{"compound": "SrSe₃", "space_group": "No. 113", "method": "HSE", "formation energy per atom [eV per atom]": -1.07}
{"compound": "Ti₃Ir₂NiIn₂Al", "space_group": "No. 38", "method": "BLYP", "remark": "doubtful: it includes the strain energy of another functional's geometry", "formation energy per atom [eV per atom]": -0.55}
{"compound": "Sr₂PdAuIn₄", "space_group": "No. 38", "method": "HSE", "remark": "doubtful: it includes the strain energy of another functional's geometry", "formation energy per atom [eV per atom]": -0.64}
{"compound": "ScBi₂S₄Cl", "space_group": "No. 12", "method": "HSE", "formation energy per atom [eV per atom]": -1.05}
{"compound": "MgAg₃", "space_group": "No. 194", "method": "PET-OMat-S (machine-learned potential)", "formation energy per atom [eV per atom]": -0.17}
{"compound": "TiSnS₃Se", "space_group": "No. 6", "method": "rVV10", "formation energy per atom [eV per atom]": -0.86}
{"compound": "Cu₅Zn₂Al", "space_group": "No. 139", "method": "DFT-LDA", "remark": "doubtful: it includes the strain energy of another functional's geometry", "formation energy per atom [eV per atom]": -0.15}
{"compound": "Ti3VO8", "space_group": "C222", "method": "r²SCAN", "formation energy per atom [eV per atom]": -3.17}